Formula & Symmetry & Case & Functional & Remark & Result & expt. \\
\hline
Mn4FePtNi4 & - & (110) film, film thickness ~9 Å, plane indexed on the ordered lattice, Co replacing the outermost Mn atoms & DFT-PBEsol & - & E_vac − EF 4.50 eV & - \\
TiMo3 & Cmmm & - & TASK & - & density of states within about 0.2 eV of the Fermi energy 0.787 states/eV per atom; Fermi-surface average of vF 4.914 10⁵ m/s & - \\
rock-salt CoO & Fm-3m & - & WC & - & density of states within about 0.4 eV of the Fermi energy 1.515 states/eV per atom; spin polarization P close to the Fermi level -63.53 %; maximum local spin moment 2.308 μ_B & ordered moment = 3.8 μB (for Co, bulk) \\
Ba2LaRuO6 & R-3 & Ca substituting for Ba, 1 in 6 & r2SCAN+rVV10 & not the ground state & total magnetic moment per cell 9 μ_B; maximum local spin moment 1.805 μ_B & - \\
TaW5 & C2/m & (110) surface, 9.0 Å film & DFT-HSE06 & - & E_vac − EF 4.08 eV & - \\
RuPtAl4 & R-3m & - & DFT-PBEsol & - & formation energy per atom -0.56 eV/atom & - \\
BaAg2Sn2 & I4/mmm & (1 0 0) slab, 4.8 Å slab & MS-B86bl & - & E_vac − EF 3.40 eV & - \\
TiNb2Ge2 & P4/mbm & - & rMS-RPBEl & - & density of states within about 0.4 eV of the Fermi energy 0.404 states/eV per atom & - \\
Pd2AgCuIn & R3m & (11-20) slab, 7.2 Å slab & DFT-r2SCAN & - & mean NN distance 2.598 Å; distance between the top and bottom atomic planes of the slab 7.134 Å; shortest interatomic distance 2.440 Å & - \\
CsSrBi & P4/nmm & - & DFT-HSE06 & - & calculated bandgap energy 1.32 eV & - \\
TaFe2Sn & Fm-3m & - & MS0 & not the ground state & density of states within about 0.4 eV of the Fermi energy 0.870 states/eV per atom; spin polarization P close to the Fermi level -18.65 %; maximum local spin moment 1.296 μ_B & - \\
MnNiZn6 & P4/mmm & - & rev-vdW-DF2 & - & calculated bandgap energy 0.00 eV & - \\